When SrSiO3 in Pm-3m is calculated with WC (remark: doubtful), the hole mass (harmonic mean over directions) is 0.869 m_e.
When PtAl4Ge in P4/mmm is calculated with GGA-PBEsol, the volume is 17.7 Å³ per atom.
We ran r2SCAN+D4 on boron monoselenide (BSe) in R-3m (at 1 gigapascals) and found that its hole mass (harmonic mean over directions) is 0.509 m_e.
We ran HSE06 hybrid DFT on γ-Cu3Sn in Fm-3m and found that its density of states within about 0.2 eV of the Fermi level is 0.168 states/eV per atom and its mean Fermi velocity is 15.73 10⁵ m/s.
When Cd4ZnSTeSe3 in C2 (+2.4% uniaxial strain along [010]) is calculated with HSE06 hybrid DFT, the theoretical smallest direct gap is 1.444 eV.
Measurements on unstrained AlCu (C2/m) find a band gap of 0 eV (metallic, no gap). When η2-AlCu (ε_biax = +2.25% in the (001) plane, all other strains zero) is calculated with TPSS, the theoretical band gap is 0.00 eV.
When Al7NSb6 in I-4m2 is calculated with r2SCAN meta-GGA, the hole mass (harmonic mean over directions) is 0.225 m_e.
When C5H6IN3O2 in P212121 (at 1 GPa) is calculated with rVV10 (remark: doubtful), the hole mass (harmonic mean over directions) is 7.992 m_e.
When Pd3Bi in I4/mmm is calculated with r2SCAN meta-GGA, the bulk modulus is 139 GPa.
We ran PET-MAD-S 1.6 (machine-learned potential) on Cs3In3Sb2 in R-3m and found that its elastic constant C11 is 32.11 GPa, its elastic constant C12 is 20.18 GPa, its elastic constant C13 is 10.50 GPa, its elastic constant C33 is 30.29 GPa and its elastic constant C44 is 1.52 GPa.
We ran r2SCAN+D3(BJ) on C10H10Br4N2Pt in C2/m (remark: doubtful) and found that its hole mass (harmonic mean over directions) is 3.137 m_e.
When C4S6 in P2_1/c (at 3 gigapascals) is calculated with DSH, the theoretical band gap is 2.23 eV.
When Na3SbTe4 in Cmmm is calculated with r2SCAN-L (remark: doubtful: it includes the strain energy of another functional's geometry), the formation energy is -0.57 eV per atom.
When PdNiSn2 in P2_1/m (at 6 gigapascals) is calculated with GGA-PBEsol, the density of states within about 0.2 eV of the Fermi level is 0.270 states/eV per atom.
When Ba2ScBiPb2O9 in Cmmm is calculated with SevenNet-0+D3(BJ) (machine-learned potential), the lowest optical phonon at the zone centre (negative if imaginary) is -195.1 cm⁻¹.
We ran LAK on tetragonal dimolybdenum boride (biaxial ε_∥ = +3%, (100) plane) and found that its density of states within about 0.2 eV of the Fermi level is 0.564 states/eV per atom.
We ran HSE06+D3 on Mo2W2S7Te in P3m1 (+1.6% [11-20] uniaxial strain, lateral dimensions fixed) and found that its electron effective mass is 0.37 electron masses.
In experiments on unstrained Si (Fd-3m), the smallest direct gap is 3.3 eV (298 K). We ran WC on silicon (Si) in C2/m (ε_biax = +3.6% in the (010) plane, all other strains zero) and found that its theoretical smallest direct gap is 0.922 eV.
We ran WC on Ti2ZnGa in P4/mmm and found that its density of states within about 0.2 eV of the Fermi level is 0.928 states/eV per atom and its mean Fermi velocity is 2.511 10⁵ m/s.
We ran MGGAC on GeTi4C4Sn in I-4 (remark: doubtful) and found that its electron effective mass is 1.45 electron masses.
We ran HSE06 hybrid DFT on TaW6Co in P4/mmm (on the lattice of TaW6Mo) and found that its magnetic moment is 0.29 μB per atom.
We ran evGW@r2SCAN on lithium barium orthosilicate (Li2BaSiO4) in I-42m (biaxial ε_∥ = -2%, (100) plane) and found that its onset of strong absorption (10 per μm) is 9.054 eV, its reflectance at 589 nm is 6.016 %, its refractive index at 589 nm is 1.650, its extinction coefficient at 589 nm is 0.000, its refractive index at 193 nm is 1.786 and its extinction coefficient at 193 nm is 0.000.
We ran MACE-MPA-0 (machine-learned potential) on CdHgZnS3 in P3m1 and found that its lowest optical phonon at the zone centre (negative if imaginary) is 28.88 cm⁻¹.
When Fe7Sn7F34 in C2/m is calculated with GGA-PBEsol (remark: not the ground state; doubtful: the gap is so narrow that the bands may be crossed or inverted), the theoretical band gap is 0.07 eV.
We ran HSE06 hybrid DFT on Pb2MgSe3 in Immm (biaxial ε_∥ = +3%, (001) plane) (remark: doubtful) and found that its electron effective mass is 0.21 electron masses.
When Pt2Pd2Ni5 in C2/m is calculated with GGA-PBEsol, the magnetic moment is 0.55 μB per atom.
We ran rev-vdW-DF2 on Hf4ZrSe5Te5 in P3m1 and found that its volume is 27.4 Å³ per atom.
We ran AM05 on AgScInAl in Pmmm and found that its volume is 18.8 Å³ per atom.
When elpasolite Cs2NaYbF6 is calculated with r2SCAN+rVV10, the electron effective mass is 0.44 electron masses.
When Mn4PtPd2Ni3 in P4mm is calculated with MACE-MPA-0 (machine-learned potential), the volume is 13.7 Å³ per atom.
When CuPdSn2S6 in Cm is calculated with r2SCAN+rVV10, the mean distance from the Cu site to its 4 nearest neighbours is 2.348 Å.
We ran r2SCAN meta-GGA on RuCo2Ni2 in C2/m and found that its density of states within about 0.2 eV of the Fermi level is 1.034 states/eV per atom, its spin polarisation near the Fermi level is -49.15 % and its largest spin moment on one atom is 1.945 μB.